First-principles data

r²SCAN+rVV10 run on (100) Na4KCs2SbTe2 surface (space group I4/mmm, tetragonal), atoms: as cut finished: semilocal ionisation energy = 3.56 eV, semilocal electron affinity = 1.84 eV
r²SCAN+rVV10 run on (100) molybdenum dioxydichloride surface (space group Cmc2_1, orthorhombic) finished: semilocal ionisation energy = 8.25 eV, semilocal electron affinity = 5.73 eV
r²SCAN+rVV10 run on (0001) BaK2O2 surface (space group P-3m1, trigonal) finished: semilocal ionisation energy = 1.49 eV, semilocal electron affinity = -1.26 eV
r²SCAN+rVV10 run on (001) MoCaBa2O6 surface (space group I4/m, tetragonal), against: GaAs (remark: from the mean of two faces 1.1 eV apart; about 1.1 eV more on a face of like energy) finished: semilocal ionisation energy = 5.19 eV, semilocal electron affinity = 2.63 eV
r²SCAN+rVV10 run on LiMgCd2BeInS6 (space group P2/m), (001) surface finished: semilocal ionisation energy = 7.04 eV, semilocal electron affinity = 4.78 eV
r²SCAN+rVV10 run on Li4CdZnIn4Se4S6 (space group P21/m), (001) surface finished: semilocal ionisation energy = 6.93 eV, semilocal electron affinity = 5.07 eV
r²SCAN+rVV10 run on (001) H12O3Cd3Cl4I6F2 surface (space group Cm, monoclinic) (remark: from the mean of two unlike faces) finished: semilocal ionisation energy = 6.38 eV, semilocal electron affinity = 3.76 eV
r²SCAN+rVV10 run on (001) Sr4AsI5 surface (space group P2/m, monoclinic) finished: semilocal ionisation energy = 5.47 eV, semilocal electron affinity = 3.46 eV
r²SCAN+rVV10 run on reedmergnerite (NaSi3BO8), (001) surface finished: semilocal ionisation energy = 8.41 eV, semilocal electron affinity = 2.41 eV
r²SCAN+rVV10 run on PbHfTi2O8 (space group C2/c), (010) surface finished: semilocal ionisation energy = 7.82 eV, semilocal electron affinity = 5.29 eV
r²SCAN+rVV10 run on (01-1) Al4Tl8Si2Te3Se11 surface (space group P1, triclinic) finished: semilocal ionisation energy = 4.53 eV, semilocal electron affinity = 2.94 eV
r²SCAN run on (20-1) LaAc3O9 surface (space group P-1, triclinic) (remark: about 0.3 eV less on a face of like energy) finished: semilocal ionisation energy = 5.19 eV, semilocal electron affinity = 1.60 eV
r²SCAN+rVV10 run on (001) NbAlF8 surface (space group P-1, triclinic) finished: semilocal ionisation energy = 10.45 eV, semilocal electron affinity = 4.65 eV
r²SCAN+rVV10 run on (001) cadmium(II) sulfide surface (space group P4/nmm, tetragonal) finished: semilocal ionisation energy = 6.51 eV, semilocal electron affinity = 5.10 eV [observed: CdS (P63mc): ionisation energy = 7.21 eV, electron affinity = 4.5 eV (approximate value)]
r²SCAN run on (101) actinium(III) oxide surface (space group P4_2/nmc, tetragonal) finished: semilocal ionisation energy = 4.82 eV, semilocal electron affinity = 2.10 eV
r²SCAN+rVV10 run on (112) BeCuCsTe2 surface (space group Pbcm, orthorhombic) (remark: about 0.4 eV more on a face of like energy) finished: semilocal ionisation energy = 4.07 eV, semilocal electron affinity = 2.35 eV
r²SCAN+rVV10 run on (001) NbInF8 surface (space group P-1, triclinic) finished: semilocal ionisation energy = 10.63 eV, semilocal electron affinity = 4.89 eV
r²SCAN+rVV10 run on (0001) MgPb2CaTe2O12 surface (space group P-3, trigonal) finished: semilocal ionisation energy = 9.25 eV, semilocal electron affinity = 7.22 eV
r²SCAN run on (110) Al2InP3 surface (space group Cmc2_1, orthorhombic), against: GaAs finished: semilocal ionisation energy = 5.66 eV, semilocal electron affinity = 3.53 eV
r²SCAN+rVV10 run on Sm3AlO6 (space group Cmc21), (110) surface (remark: 4f levels left out) finished: semilocal ionisation energy = 5.27 eV, semilocal electron affinity = 0.45 eV
r²SCAN run on (11-20) BaBON surface (space group R-3c, rhombohedral) (remark: the crystal distorts in a learned potential) finished: semilocal ionisation energy = 1.77 eV, semilocal electron affinity = -1.40 eV
r²SCAN run on (011) Ta2NiMg3Bi2La2Sr4Sb2O24 surface (space group P-1, triclinic), against: InP (remark: from the mean of two faces 1.0 eV apart; about 1.5 eV more on a face of like energy) finished: semilocal ionisation energy = 4.37 eV, semilocal electron affinity = 1.40 eV
r²SCAN+rVV10 run on CsYZn2Te4 (space group P-3m1), (01-12) surface finished: semilocal ionisation energy = 4.34 eV, semilocal electron affinity = 3.12 eV
r²SCAN+U run on (11-20) MoCa3O6 surface (space group R3, rhombohedral), against: GaAs (remark: a learned potential puts a cut that couldn't be used 0.14 J/m² lower) finished: semilocal ionisation energy = 6.53 eV, semilocal electron affinity = 3.41 eV
r²SCAN+rVV10 run on (010) Ga2Zn6HgS9Cl2 surface (space group Imm2, orthorhombic) finished: semilocal ionisation energy = 7.40 eV, semilocal electron affinity = 5.43 eV
r²SCAN+rVV10 run on (0001) AlSbO3 surface (space group R-3, rhombohedral) finished: semilocal ionisation energy = 5.24 eV, semilocal electron affinity = 2.11 eV
r²SCAN+rVV10 run on (010) GeSi17C18 surface (space group Pm, monoclinic) finished: semilocal ionisation energy = 5.94 eV, semilocal electron affinity = 3.47 eV
r²SCAN+rVV10 run on calcio-olivine (C2S), (100) surface finished: semilocal ionisation energy = 4.77 eV, semilocal electron affinity = 0.02 eV
r²SCAN+rVV10 run on (001) CsSi3BP4 surface (space group P2_1/m, monoclinic) finished: semilocal ionisation energy = 1.54 eV, semilocal electron affinity = -0.12 eV
r²SCAN+rVV10 run on (001) MgBa2Se3 surface (space group Pnma, orthorhombic) (remark: from the mean of two faces 0.9 eV apart; about 0.6 eV less on a face of like energy) finished: semilocal ionisation energy = 4.92 eV, semilocal electron affinity = 2.53 eV
r²SCAN+rVV10 run on (001) ThPb2O4 surface (space group I4/mmm, tetragonal), against: GaAs finished: semilocal ionisation energy = 4.49 eV, semilocal electron affinity = 2.20 eV
r²SCAN+rVV10 run on InBrCl2 (space group Cccm), (111) surface finished: semilocal ionisation energy = 8.30 eV, semilocal electron affinity = 4.75 eV